According to PBEsol on HSE06 geometries, copper at the yttrium position (Cu_Y) in C-type Y₂O₃ (charge -1, spin 1/2, on the Y site with 6 O at a mean 2.28 Å, about C1 symmetry, nucleus: Y with 6 O at 2.24 to 2.33 Å, 3.57 Å from the atom with the most spin) (remark: hardly checked against measurements for such a metal; the isotropic part lacks core polarization) has an A_iso(⁸⁹Y) of -1.64 MHz and a ⁸⁹Y dipolar hyperfine coupling constant T (A∥ = A_iso + 2T) of -0.33 MHz.